Calculated properties

crystal & system & functional & remark & Gibbs energy barrier at 160 °C (largest rise from the reactants or any minimum reached first) [kJ/mol] & log10 of the Eyring rate per bond in s⁻¹ (160 °C, 1 mol/L of preassociated etchant) \\
\hline
combined attack of H$_3$PO$_4$(aq) and H$_3$O⁺(aq) that cleaves the Si–N bond in silicon nitride modeled as the cluster SiF$_3$-NHSiH$_3$ & associative reaction path, 1 M etchant as a preformed complex, 3 added explicit waters & ωB97M-V/SMD//B3LYP-D4 & this method missed its lab check; the change with temperature is unreliable; ωB97M-V's Si-N barriers are far below those from measured etch rates & 70.5 & 4.5 \\